Computed values

Q: What does WC give for Ga substituting for Fe in Ni3Fe (P4/mmm) (under +2.4% of biaxial strain in the (001) plane, 12.5% Ga)?
A: The average DOS within approximately ±0.4 eV of the Fermi level is 0.851 states/eV per atom, the spin polarisation in the vicinity of the Fermi level is -51.92 %, the total spin moment ms of the cell is 33.69 μ_B and the highest spin magnetic moment among all atomic sites is 2.845 μ_B.

Q: What does DFT (PBEsol) give for the (100) surface of La2GaAlO6 (I4/m) (8.1 Å film)?
A: The electron affinity is 2.95 eV.